AM05 run on SnGe in C2/m, at 2 GPa finished: volume = 27.8 Å³/atom